Computed values

When TiAuIn (space group P6₃/mmc) (substrate: AlN(0001)) is calculated with r²SCAN, the misfit strain for the best simple lattice match to AlN(0001) is 15.4 %, the lattice mismatch strain on AlN(0001) (best symmetry-preserving match) is 15.4 %, the lattice mismatch strain with AlN(0001) for the best simple match that retains symmetry is 15.4 % and the area of the smallest interface cell matching the AlN(0001) substrate to within 2% is 59 Å².